DFT results

Ca2Mg2CuP3 in P63/mmc by r2SCAN+rVV10 => volume 20.0 Å³ per atom